Calculated properties

gaseous TaCl4(dmae), name: tetrachloro(2-dimethylaminoethoxo)tantalum by ωB97X-D3(BJ) → smallest Cl–Ta–N bond angle 82 degrees, largest Cl–Ta–N bond angle 173 degrees, smallest Cl–Ta–O bond angle 89 degrees, largest Cl–Ta–O bond angle 155 degrees, N–Ta–O angle 73 degrees